Calculated properties

We ran rVV10 on a neutral As interstitial in Co4AsSb3 (space group Pmm2) (32-atom cell) (remark: doubtful: a label or description may not fit the structure that was computed) and found that its N(E) within ~0.4 eV of EF is 0.663 states/eV per atom.
We ran PBEsol on tetragonal Pt9ZnIn2 (space group P4/mmm) and found that its N(E) within ~0.4 eV of EF is 0.710 states/eV per atom.
We ran BEEF-vdW on Nb3WMo2 (space group Cm) (remark: doubtful: it includes the strain energy of another functional's geometry) and found that its ΔEf is -0.10 eV atom⁻¹.
When the (11-20) surface plane of trigonal AgCu3Al2 (space group P3m1) (film thickness 4.1 Å) is calculated with r²SCAN, the surface formation energy is 1.37 J m⁻².
When the (001) surface of ScMnGe (space group P4/nmm) (20.2 Å film) is calculated with LDA (remark: doubtful: it includes the strain energy of another functional's geometry), the surface formation energy is 1.14 J m⁻².
When neutral V_Se (site 2 of 2) in rhombohedral MnCr2GeSe6 (space group R3) (30-site supercell) is calculated with HSE06, the cell spin magnetic moment is 31.67 Bohr magnetons and the largest on-site spin moment is 4.376 Bohr magnetons.
We ran PBEsol on neutral V_Ca (site 1 of 2) in monoclinic Ca3Hf2ZrAs6 (space group C2/m) (36-site supercell) and found that its N(E) within ~0.4 eV of EF is 0.242 states/eV per atom.
We ran LDA on a (001) film of Ni2Al5 (about 10 Å thick, with In for the outermost Al) and found that its WF is 4.73 eV.
We ran HSE03 on neutral V_Si in tetragonal LaCo2SiP (space group I4mm) (25-site supercell) and found that its cell spin magnetic moment is 12.46 Bohr magnetons and its largest on-site spin moment is 1.542 Bohr magnetons.
We ran HSE06 on a 2D form of rhombohedral GeI2 (germanium(II) iodide) (space group R-3m) (1L) and found that its E_vac − E_CBM is 3.48 eV.
When a neutral Ta vacancy in MgTa2Pd9 (space group P4/mmm) (24-atom cell, from the pure elements) is calculated with HSE06 (remark: doubtful: it includes the strain energy of another functional's geometry), the E_form is 3.09 eV.
When SnGeS2Se2 (space group C2/m) is calculated with rev-vdW-DF2, the volume per atom is 23.4 Å³ per atom.
When a (100)-oriented film of ScIn4N5 (thickness ≈ 7 Å, indexed as {310} in the underlying cubic cell, Al substituted for the outermost In) is calculated with HSE06, the E_vac − E_CBM is 4.31 eV.
We ran r²SCAN on the (11-20) surface plane of rhombohedral Ag3Cu (space group R-3m) (film thickness 7.0 Å) and found that its average distance from each atom to its closest neighbor is 2.674 Å, its slab thickness d between the centres of the outermost atoms is 5.754 Å and its minimum distance between any two atoms is 2.377 Å.
When Ru_Fe in monoclinic LiFeSn2O6 (space group C2/c) (1 out of 4) is calculated with r2SCAN+rVV10 (remark: not the ground state), the cell spin magnetic moment is 16 Bohr magnetons and the largest on-site spin moment is 4.031 Bohr magnetons.
When Pb_Ge in scheelite-type hafnium germanate (1 out of 4) is calculated with PBEsol, the substitution energy E_sub is 3.51 eV.
We ran HSEsol on the (110) surface plane of tetragonal Sc2NiAl (space group P4/mmm) (film thickness 11.3 Å) and found that its WF is 3.79 eV.
When rhombohedral Al6C3N2 (space group R-3m) is calculated with HSE06, the theoretical largest Eg near the Fermi energy is 0.415 eV and the theoretical energy separation between the highest filled and lowest empty states is 0.415 eV.
When the (11-20) surface plane of hexagonal TaRuGe (space group P-6m2) (film thickness 4.3 Å) is calculated with GAM (remark: doubtful), the N(E) within ~0.2 eV of EF is 1.218 states/eV per atom.
When a (110) film of Ir4Co5 (about 11 Å thick ({100} on the underlying cubic axes), with Ru for the outermost Co) is calculated with r²SCAN, the magnetization M is 0.74 μB/atom.
We ran r2SCAN+D3(BJ) on monoclinic TaSnS4 (space group P21/m) and found that its lattice parameter a is 5.861 Å, its length of lattice vector b is 3.513 Å and its c-axis lattice parameter is 12.44 Å.
We ran r²SCAN on orthorhombic Cd4SeS3 (space group Amm2) and found that its bulk modulus B is 59 GPa.
We ran HSE06 on a (11-20)-oriented film of BaAuGe (around 9 Å in thickness, indices relative to the ordered structure's axes, outermost Ba exchanged for Sr) and found that its theoretical VBM–CBM gap is 0.00 eV.
We ran SevenNet-0+D3(BJ) (machine-learned potential) on monoclinic Hf2SnSSe5 (space group Cm) (remark: without LO-TO splitting) and found that its highest-frequency Γ mode without LO–TO splitting is 275 cm-1.